the reaction SiH2I2* → SiH2I* + I* on Ni-terminated δ-Ni2Si(100) (axes b < a < c) precovered with 5.7 I per nm², 1.05 nm² cell
functional: harmonic transition-state theory on RPBE//rev-vdW-DF2
remark: an adsorbed state may be short-lived; a lower path, on which other bonds change too, may exist
log10 of the reverse rate coefficient in s⁻¹ per surface site at 300 °C, for unit coverages of the reacting species: 7.0